Computed values

Task: estimate the r²SCAN+rVV10 result for a surface Si atom (bonded to Si and 3 Ti, and to N of the adsorbate; 0.1 Å above the adsorbate-free surface's top heavy atom) beside intact adsorbed SiH2(NHtBu)2 on clean C54-TiSi2(001) slab (coverage 0.64 per nm²) (remark: the thin slab distorts; the surface is metastable, as it has a lower form; at best metastable, as a reacted form is lower).
Answer: Si-Si bond distance 2.39 Å, shortest Si–Ti bond length 2.54 Å, longest Si-Ti bond distance 2.72 Å and silicon–nitrogen bond distance to the adsorbate 2.05 Å